{"compound": "rhombohedral Nb₃Mo₃Pt₂", "space_group": "R32", "method": "AM05", "remark": "doubtful: it includes the strain energy of another functional's geometry", "mixing energy relative to Mo₃Pt and Nb₃Pt in the Pm-3n structure [meV atom⁻¹]": -8.123}